compound & symmetry & theory & bulk modulus [GPa] \\
\hline
TiAg2Al3 & Pm, #6 & DFT-PBEsol & 110 \\
Zr6PdSi2 & P-62m, #189 & PET-MAD-S 1.6 (machine-learned potential) & 110 \\
MgAg2SiS4 & Pmn2_1, #31 & DFT-r2SCAN & 60 \\
Hf2VMoGa2 & P-4m2, #115 & DFT-PBEsol & 163 \\